Simulation summary

| formula | system | method | remark | transition-state energy relative to the separated reactants [eV] | energy barrier with respect to the adsorbed state [eV] | ETS(inhibited) − ETS(uninhibited), each at its best site [eV] |
|---|---|---|---|---|---|---|
| hydroxylated monoclinic ZrO2(-111), with 4.5 bridging OH per nm² | reaction O-H* + MoO2Cl2 → O-MoO2Cl* + HCl at a full inhibitor layer of ethanol (bound by EtOH + OH* → C2H5O* + H2O; 4.5 per nm²), less one molecule per cell,, 1.33 nm² cell | r2SCAN+rVV10 | not checked against measurements; a higher saddle may lie on the way; an unconfirmed saddle | -1.92 | 0.29 | 0.25 |